Simulation summary

rhombohedral HgPbSTe in R3m, on the lattice of CdPbSTe / DFT-LDA / electronic DOS in a window of about ±0.2 eV centered on the Fermi energy 0.265 states/eV per atom / mean Fermi speed 5.075 10⁵ m/s
cubic Ni in Fm-3m / DFT (PBEsol) / electronic DOS in a window of about ±0.2 eV centered on the Fermi energy 1.644 states/eV per atom / mean Fermi speed 2.885 10⁵ m/s / spin polarization near EF -79.29 % / Voigt–Reuss–Hill shear modulus 108.8 GPa / VRH-averaged elastic modulus E 282.0 GPa / C11 318.9 GPa [expt.: shear modulus 76 GPa (electroformed), Young's modulus 207 GPa (bulk), C11 246.5 GPa (cubic, single crystal, 298 K)]
RuPdGe2 in Pmc21 / optB88-vdW / electronic DOS in a window of about ±0.2 eV centered on the Fermi energy 0.197 states/eV per atom
trigonal In3NAs2 in P3m1 / DFT (PBE) / electronic DOS in a window of about ±0.2 eV centered on the Fermi energy 0.123 states/eV per atom
MnCoSn2O6 in R3, -3.6% biaxial strain in the (0001) plane, other dimensions held / DFT (PBE) / electronic DOS in a window of about ±0.2 eV centered on the Fermi energy 0.572 states/eV per atom / spin polarization near EF 97.13 % / maximum local spin moment 4.105 μB
tetragonal NbTiN2 in P4/mmm / PW91+SOC / electronic DOS in a window of about ±0.2 eV centered on the Fermi energy 0.465 states/eV per atom / mean Fermi speed 7.872 10⁵ m/s
Nb2Cr2CN in P4mm, -1.5% uniaxial strain along [100] / SCAN / electronic DOS in a window of about ±0.2 eV centered on the Fermi energy 0.382 states/eV per atom
Pb3Si5 in P3m1 / DFT (PBE) / electronic DOS in a window of about ±0.2 eV centered on the Fermi energy 0.261 states/eV per atom
tetragonal ReMoO6 in P4/mmm, +2% uniaxial strain along [100], other dimensions held / rev-vdW-DF2 / electronic DOS in a window of about ±0.2 eV centered on the Fermi energy 0.159 states/eV per atom
rhombohedral CuSbTe2 in R3m / DFT-LDA / electronic DOS in a window of about ±0.2 eV centered on the Fermi energy 0.442 states/eV per atom / mean Fermi speed 4.449 10⁵ m/s
monoclinic BaNi2As2 in C2/m, +0.8% biaxial strain in the (001) plane / WC / electronic DOS in a window of about ±0.2 eV centered on the Fermi energy 0.698 states/eV per atom
orthorhombic PtNiGe2 in Pmc2_1 / DFT (PBE) / electronic DOS in a window of about ±0.2 eV centered on the Fermi energy 0.320 states/eV per atom
rhombohedral ordered Si0.5Ge0.3Sn0.2 in R3m / rev-vdW-DF2 / electronic DOS in a window of about ±0.2 eV centered on the Fermi energy 0.190 states/eV per atom
orthorhombic Pt3Cd3Pb2 in Pmm2 / SCAN (remark: doubtful) / electronic DOS in a window of about ±0.2 eV centered on the Fermi energy 0.351 states/eV per atom
orthorhombic ordered GaP0.25Sb0.75 in Pmm2, on the lattice of In4PSb3 / DFT (PBEsol) (remark: doubtful) / electronic DOS in a window of about ±0.2 eV centered on the Fermi energy 0.043 states/eV per atom
monoclinic Ti3VB4 in Pm / vdW-DF2 / electronic DOS in a window of about ±0.2 eV centered on the Fermi energy 0.523 states/eV per atom
cubic LaB6 in Pm-3m, +1.5% uniaxial strain along [001] / optB88-vdW / electronic DOS in a window of about ±0.2 eV centered on the Fermi energy 0.123 states/eV per atom / E_strain 3.216 meV/atom / tension-positive uniaxial stress 6.584 GPa
trigonal ordered TiS1.5Te0.5 in P3m1 / LDA+SOC / electronic DOS in a window of about ±0.2 eV centered on the Fermi energy 0.670 states/eV per atom
CdSiSe2 in P-6m2, on the lattice of CdSiS2 / DFT (PBE) / electronic DOS in a window of about ±0.2 eV centered on the Fermi energy 0.315 states/eV per atom
trigonal RuRh2Co3 in P3m1 / PW91 / electronic DOS in a window of about ±0.2 eV centered on the Fermi energy 1.116 states/eV per atom / spin polarization near EF -12.14 % / maximum local spin moment 1.799 μB
tetragonal RhPt in P4/mmm, -0.8% biaxial strain in the (110) plane / optB88-vdW / electronic DOS in a window of about ±0.2 eV centered on the Fermi energy 1.853 states/eV per atom / E_strain 1.442 meV/atom / average in-plane normal stress (+ tensile, − compressive) -2.563 GPa
tetragonal Pb2NbSnO6 in I4/m / DFT (r2SCAN) / electronic DOS in a window of about ±0.2 eV centered on the Fermi energy 0.571 states/eV per atom
rhombohedral PbSn in R-3m / rSCAN / electronic DOS in a window of about ±0.2 eV centered on the Fermi energy 0.488 states/eV per atom / mean Fermi speed 14.11 10⁵ m/s
Mo2GaC MAX phase, +2.4% biaxial strain in the (0001) plane / DFT (PBEsol) / electronic DOS in a window of about ±0.2 eV centered on the Fermi energy 0.576 states/eV per atom / average in-plane normal stress (+ tensile, − compressive) 5.120 GPa